Computed values

compound & symmetry & system & theory & result \\
\hline
tetragonal Fe$_5$TaTi$_4$ (110) surface & P4/mmm & t$_{film}$ = 6.2 Å & PBEsol & mean distance to the nearest neighbour 2.486 Å; distance between the film's outermost nuclei 4.349 Å; shortest distance between two atoms 2.417 Å \\
In2HfSiO7 & Cm & (010) surface, 4.4 Å film & HSE06 & mean distance to the nearest neighbour 1.833 Å; distance between the film's outermost nuclei 3.416 Å; shortest distance between two atoms 1.617 Å \\
monoclinic W$_5$V$_4$ (001) surface & C2/m & t$_{film}$ = 6.5 Å & r2SCAN & mean distance to the nearest neighbour 2.527 Å; distance between the film's outermost nuclei 5.511 Å; shortest distance between two atoms 2.499 Å \\
ZnBi2O4 & C2/m & (010) surface, 3.4 Å film & HSE06 & mean distance to the nearest neighbour 1.992 Å; distance between the film's outermost nuclei 2.309 Å; shortest distance between two atoms 1.941 Å \\
TiAuAl & - & (11-20) film, about 9 Å thick, with Cd for the outermost Al & PBEsol & mean distance to the nearest neighbour 2.656 Å; height between the outermost atoms 7.617 Å; distance from a replaced site to the nearest atom of the rest of the film 2.788 Å \\
tetragonal ordered Zr$_{0.25}$Ti$_{0.75}$N (100) surface & I4/mmm & t$_{film}$ = 4.3 Å & r2SCAN & mean distance to the nearest neighbour 2.072 Å; distance between the film's outermost nuclei 2.362 Å; shortest distance between two atoms 2.053 Å \\
hexagonal NiCo (11$\bar{2}$0) surface & P$\bar{6}$m2 & t$_{film}$ = 7.4 Å & PBEsol & mean distance to the nearest neighbour 2.371 Å; distance between the film's outermost nuclei 5.988 Å; shortest distance between two atoms 2.356 Å \\
CaSn2Se3 & C2/m & (010) surface, 19.0 Å film & r2SCAN & mean distance to the nearest neighbour 2.916 Å; distance between the film's outermost nuclei 16.77 Å; shortest distance between two atoms 2.815 Å \\